Computed values

Within DFT-HSE06, the (010) surface of PbCd3Se2Te2 (Amm2) (15.1 Å film) is found to have an ionization energy of 5.5 eV.